Al at the symmetric Σ3 (111)[1-10] tilt GB in body-centered cubic Mo, substituting for Mo, 2.91 solute atoms per nm² by r²SCAN -> minimum Al-Mo distance 2.80 Å, net Bader charge of the Al solute atom 0.91 e, expansion normal to the boundary relative to the clean boundary -0.01 Å